Simulation summary

When PbGe5 (C2/m, monoclinic) (+3% strain along [100], no Poisson relaxation) is calculated with PET-MAD-S 1.6 (machine-learned potential), the energy difference ΔE with respect to the unstrained lattice is 6.481 meV per atom and the uniaxial tensile stress (negative in compression) is 2.617 GPa. When h-BN (P63/mmc) is calculated with DFT-LDA, the calculated band gap is 3.34 eV. As measured, it has a band gap of 6.4 eV (hexagonal, approximate). We ran DFT (PBEsol) on TiCuAl2 (P4/mmm, tetragonal) and found that its average DOS within approximately ±0.2 eV of the Fermi level is 0.452 states/eV per atom, its ⟨v_F⟩ is 4.599 10⁵ m/s, its Hill shear modulus is 80.73 GPa, its isotropic Young's modulus in the Voigt–Reuss–Hill (VRH) scheme is 199.3 GPa, its C11 is 212.7 GPa and its C12 is 78.88 GPa. We ran PET-OMat-S (machine-learned potential) on V2TaNbO8 (Imm2, orthorhombic) (uniaxial strain ∥ [010]: -0.8%) and found that its mean atomic volume is 11.5 A^3/atom. When GaSbSeTe2 (Imm2) (+0.5% uniaxial strain along [001]) is calculated with DFT (PBEsol), the mean atomic volume is 26.6 A^3/atom. When ScTaCl8 (P2, monoclinic) (-1% equibiaxial strain in (001)) is calculated with DFT-LDA (remark: doubtful: it includes the strain energy of another functional's geometry), the energy difference ΔE with respect to the unstrained lattice is -3.278 meV per atom. When SnSiGe2 (P-4m2) (-2% uniaxial strain along [100]) is calculated with GFN1-xTB (tight binding) (remark: without LO-TO splitting), the highest phonon wavenumber at q = 0 (without LO–TO splitting) is 344 cm⁻¹. We ran SevenNet-0 (machine-learned potential) on ScAs (Fm-3m, cubic) (in the YAs lattice) and found that its Hill shear modulus is 15.20 GPa, its isotropic Young's modulus in the Voigt–Reuss–Hill (VRH) scheme is 39.00 GPa, its C11 is 38.71 GPa, its C12 is 25.57 GPa, its C44 is 26.36 GPa and its Poisson's ratio from the Hill-averaged bulk and shear moduli is 0.283.